Task: estimate the HISS+SOC result for RbScIn<sub>2</sub>I<sub>6</sub> (space group R3).
Answer: calculated smallest direct gap 2.836 eV

Q: What does WC give for ordered Sc<sub>0.5</sub>Al<sub>0.5</sub>N (space group P4/nmm) (at 1.5 gigapascals)?
A: The calculated smallest direct gap is 0.180 eV.